Computed values

r2SCAN meta-GGA run on CdPd2Pr2 (P4/mbm) finished: electrons per atom (filled shells, Pr 5d) = 2.3, band centre from the Fermi level (filled shells, Pr 5d) = -2.16 eV, electrons per atom (filled shells, Pd 4d) = 9.3, band centre from the Fermi level (filled shells, Pd 4d) = -3.25 eV, electrons per atom (filled shells, Cd 4d) = 9.9, band centre from the Fermi level (filled shells, Cd 4d) = -8.83 eV
r²SCAN+rVV10 run on Pu3Rb4Se8Th (R-3m) finished: electrons per atom (filled shells, Pu 5f) = 5.5, band centre from the Fermi level (filled shells, Pu 5f) = -0.99 eV, electrons per atom (filled shells, Se 4p) = 4.7, band centre from the Fermi level (filled shells, Se 4p) = -3.50 eV
r2SCAN meta-GGA run on lithium scandium pyrophosphate (P21) finished: electrons per atom (filled shells, Sc 3d) = 1.1, band centre from the valence band top (filled shells, Sc 3d) = -3.31 eV, electrons per atom (filled shells, P 3p) = 1.1, band centre from the valence band top (filled shells, P 3p) = -5.07 eV, electrons per atom (filled shells, O 2p) = 5.0, band centre from the valence band top (filled shells, O 2p) = -2.68 eV
r²SCAN+rVV10 run on C20H34N2NiO10 (P-1) finished: electrons per atom (filled shells, C 2p) = 2.7, band centre from the valence band top (filled shells, C 2p) = -5.78 eV, electrons per atom (filled shells, O 2p) = 4.7, band centre from the valence band top (filled shells, O 2p) = -4.36 eV
r2SCAN meta-GGA run on MnZn4 (C2/m) finished: electrons per atom (filled shells, Mn 3d) = 5.8, band centre from the Fermi level (filled shells, Mn 3d) = -3.02 eV, electrons per atom (filled shells, Zn 3d) = 10, band centre from the Fermi level (filled shells, Zn 3d) = -7.75 eV
r2SCAN meta-GGA run on ScRhSb (Pnma) finished: electrons per atom (filled shells, Sc 3d) = 1.8, band centre from the Fermi level (filled shells, Sc 3d) = -2.17 eV, electrons per atom (filled shells, Rh 4d) = 8.5, band centre from the Fermi level (filled shells, Rh 4d) = -2.69 eV, electrons per atom (filled shells, Sb 5s) = 1.5, band centre from the Fermi level (filled shells, Sb 5s) = -10.50 eV
r2SCAN meta-GGA run on Al4Cu3NiY2 (P-4m2) finished: electrons per atom (filled shells, Al 3p) = 2.5, band centre from the Fermi level (filled shells, Al 3p) = -2.77 eV
r²SCAN+rVV10 run on CeNpAsO (P21) finished: electrons per atom (filled shells, O 2p) = 4.6, band centre from the Fermi level (filled shells, O 2p) = -5.59 eV
r2SCAN meta-GGA run on Y12Cu5Sn (Immm) finished: electrons per atom (filled shells, Y 4d) = 2.1, band centre from the Fermi level (filled shells, Y 4d) = -1.44 eV, electrons per atom (filled shells, Cu 3d) = 9.7, band centre from the Fermi level (filled shells, Cu 3d) = -3.43 eV, electrons per atom (filled shells, Sn 5s) = 1.4, band centre from the Fermi level (filled shells, Sn 5s) = -7.65 eV
r²SCAN+U run on O7Rb3U2 (Cmcm) finished: electrons per atom (filled shells, Rb 4p) = 5.9, band centre from the valence band top (filled shells, Rb 4p) = -10.21 eV, electrons per atom (filled shells, U 6d) = 1.7, band centre from the valence band top (filled shells, U 6d) = -3.85 eV, electrons per atom (filled shells, U 5f) = 2.5, band centre from the valence band top (filled shells, U 5f) = -2.19 eV
r2SCAN meta-GGA run on Au7Pd5 (C2/m) finished: electrons per atom (filled shells, Pd 4d) = 9.4, band centre from the Fermi level (filled shells, Pd 4d) = -2.01 eV, electrons per atom (filled shells, Au 5d) = 9.7, band centre from the Fermi level (filled shells, Au 5d) = -4.03 eV
r2SCAN meta-GGA run on Zr2TiZnN (P4/mmm) finished: electrons per atom (filled shells, N 2p) = 4.1, band centre from the Fermi level (filled shells, N 2p) = -5.23 eV